Simulation summary

the reaction HF* → F* + H* on Rh(211) was studied in harmonic transition-state theory on rev-vdW-DF2 (remark: this method missed its lab check on barriers), where its log10 k_fwd (s⁻¹) at 200 °C equals 9.8, its log10 k_fwd (s⁻¹) at 300 °C equals 10.3, its log10 k_fwd (s⁻¹) at 400 °C equals 10.6, its log10 of the reverse rate constant in s⁻¹ at 300 °C, per site at unit coverages equals 5.2 and its log10 of the probability of reaction per surface impingement from the gas at 300 °C equals -1.1. the gas-phase reaction SiCl3(OtBu) → SiCl3 + OtBu was studied in ωB97M(2)//PBE0-D3(BJ) (remark: not checked against measurements), where its bond dissociation enthalpy (BDE) at 298 K equals 501.3 kJ mol⁻¹. MeNH2 adsorbed on α-cristobalite SiO2(101) with 4.9 single silanols per nm² (coverage 0.61 per nm², intact) was studied in HSE06-D3//r2SCAN+rVV10 (remark: the same calculation in r2SCAN+rVV10 missed its lab check), where its electronic adsorption energy ΔE_ads, exothermic negative equals -0.86 eV. Within PBE0-D3(BJ), gaseous SnH (remark: spin-orbit coupling is treated only roughly) is found to have a central-atom-to-ligand Sn-H distance of 1.779 Å, an IAO partial charge of the central Sn atom of 0.16 e and a q(Sn) of the central atom from Bader analysis of 0.43 e. Within PBEsol ΔSCF on r2SCAN+rVV10 geometries, an I atom (bonded to Si, and to In of the surface) of intact adsorbed SiH2I2 on bare amorphous InGaZnO4 (coverage 0.86 per nm²) (remark: not checked against measurements; one small patch, and a learned potential made the glass; at best metastable, as a reacted form is lower) is found to have an I 3d5/2 binding energy shift relative to I bonded to Si in gas-phase SiH2I2 of -0.45 eV. Within LDA, a parallel bilayer of BN in Ab Ab stacking (biaxial strain of -2%, stacking sequence read from the bottom up, capital letters denote anions) (remark: not checked against measurements) is found to have an energy relative to Ab Bc stacking of 24.42 meV per unit cell and a vertical separation between the closest atomic planes of neighboring layers of 3.559 Å. Within LAK, a stack of amorphous Ta2O5 between TiN(001) electrodes (interface 1) (remark: one small model of the interface; the same calculation in HSE06 failed its lab check) is found to have an electron barrier height ΦB,n at the electrode/oxide interface of 0.40 eV. An In atom (bonded to 6 O; 2.91 Å from the defect) at interstitial H (charge -1; as a hydroxyl; nearest metals Ga at 2.3 Å, In at 2.4 Å, Zn at 2.7 Å, In at 2.7 Å and Zn at 2.8 Å) in amorphous In-Ga-Zn oxide (In:Ga:Zn = 2:1:2) was studied in r2SCAN (remark: such values missed their lab check, which had only other elements; a learned potential made the glass; it may ionize in a larger cell; metals trap two of the electrons, and in HSE06 such forms are almost never as stable as charge +1), where its quadrupole coupling constant C_Q of ¹¹⁵In equals 117 MHz and its η (EFG) equals 0.81. the process H2O + GeH3(GeH3) → GeH4 + GeH3(OH) in the aqueous phase (1 molar in pure water, molecules treated as undissociated, explicit solvent omitted) was studied in ωB97M-V/C-PCM//B3LYP-D4 (remark: checked against only a few measurements), where its reaction free energy at 25 °C equals 4.6 kJ mol⁻¹. Within r2SCAN+rVV10, zinc- and zirconium-codoped wurtzite AlN, with 16.7% and 16.7% of cation sites occupied, respectively ((0001) growth plane, -3% biaxial strain, disorder represented by a single quasi-random Al32Zn8Zr8N48 supercell) (remark: this method missed its lab check) is found to have an ion-clamped dielectric constant perpendicular to c of 5.26 and an out-of-plane optical dielectric constant (parallel to c) of 5.47. gaseous CoCl(NH2)⁻ (triplet, anion of: amidochlorocobalt) was studied in ωB97X-D3(BJ), where its zero-point vibrational energy equals 0.665 eV, its lowest harmonic wavenumber ν̃_min equals 121 cm^-1 and its ω_max (harmonic) equals 3580 cm^-1. the gas-phase reaction cyclo[C(CH3)(SiH3)CHCHCHCH] → cyclo[C(CH2)CHCHCHCH] + SiH4 was studied in transition-state theory on ωB97M-V//PBE0-D3(BJ) with Lindemann falloff (remark: this method missed its lab check on main-group rates), where its log10 k(T, p) in s⁻¹ for T = 300 °C, p = 100 Pa, bath gas N2 equals -14.0.